Simulation summary

crystal; system; functional; remark; reactive adsorption energy from the gas (negative if exothermic) [eV]
TaCl5 on a (2×1)-O overlayer at threefold hollows on Mo(110), θ_O = 1/2 ML; coverage 0.89 per nm², reacted: split into TaCl4 (on Mo and O) and Cl (on Mo), 1 Ta-Cl bond opened; rev-vdW-DF2; "not checked against measurements; other products may be lower"; -2.97